First-principles data

With r2SCAN molecular dynamics, we obtain for a recoil event initiated on the silicon sublattice of SiO₂ (α-quartz structure, bonded to 4 O, 180-atom cell at 0 K, kicked about 3° off the line of one of its bonds, towards that neighbour, 3° from pointing at a bonded neighbour, 109° from the c axis, on a line that passes 0.1 Å from the O atom 1.6 Å ahead) a maximum PKA displacement at a recoil energy of 29.7 eV of 1.27 Å. Calculations on the gas-phase dissociative electron attachment e⁻ + SnFI2 → SnI2⁻ + F with B2GP-PLYP-D3(BJ)//ωB97X-D3(BJ) (remark: not checked against measurements) yield a thermodynamic threshold energy at 0 K of 1.22 eV. Calculations on adsorbed CH₃CH₂CH₃ on Si-terminated Mo₃Si(110) with rev-vdW-DF2 yield an internal C-C bond length of the adsorbate of 1.52 Å. With optB88-vdW//rev-vdW-DF2, we obtain for SiHCl₃(a) → SiHCl₂(a) + Cl(a) on the Si-terminated (112) face of the tetragonal polymorph of MoSi₂ (remark: not checked against measurements) a reaction energy E_rxn, non-interacting separate adsorbates of -1.29 eV. Calculations on a slab model of the orthorhombic Pca21 HfO₂ (001) surface (free-standing, 6 cation layers) (polar axis c, with 4 H2O taken up on each face and 1 × (H⁺ taken off on the positive face and H⁺ added on the negative face) per 26 Å² cell) with r2SCAN+rVV10 (remark: not checked against measurements; some molecules are loosely bound and turn easily; sensitive to the arrangement of H; the k-mesh can miss a band edge) yield an electron affinity from the bulk CBM at the positive polar surface of 1.61 eV and a bulk-referenced electron affinity (negative polarization face) of 1.66 eV. With LAK on r2SCAN geometries, we obtain for an O atom (bonded to 2 Ga and 1 Zn; 3.12 Å from the defect) at an O vacancy (charge 0; the missing O was bonded to 2 In, 1 Ga and 1 Zn; nearest metals Zn at 1.8 Å, In at 1.9 Å, In at 2.7 Å, Ga at 3.3 Å and Ga at 3.5 Å) in amorphous phase of InGaZnO₄ (270 K/ps quench) (remark: such values missed their lab check; a learned potential made the glass; includes a lasting rearrangement of the glass) an electric quadrupole coupling constant C_Q of the O-17 nucleus of 4.93 MHz. With r2SCAN+rVV10, we obtain for one tin atom on an unsupported 1H-MoS₂ monolayer with two neighbouring sulfur vacancies on the upper side (where it lands from below) a net Bader charge of Sn of 1.07 e, a Hirshfeld spin moment of Sn of 0.00 μB, a net spin moment of 0 μB, a minimum Sn–S distance of 2.57 Å and a minimum Sn–Mo distance of 3.27 Å. Calculations on the reaction H2 → H* + H* on bare WC(0001), ending in W (0.88 nm² cell) with rev-vdW-DF2//r2SCAN+rVV10 (remark: not checked against measurements) yield an E(adsorbed products) − E(separated reactants), with the surface annealed of -2.00 eV.